Calculations on tetragonal Ho2O2Se (I4/mmm, #139) with r²SCAN, on the structure from r²SCAN yield an ion-clamped dielectric constant from the r2SCAN meta-GGA of 5.58.